DFT results

According to DFT (r2SCAN), Zr5PbBi2 [Ama2, orthorhombic] has an average volume per atom of 24 Å³/atom.

At the DFT-PBE level, AlCrSe3 [Pnma, orthorhombic] shows an average volume per atom of 24 Å³/atom.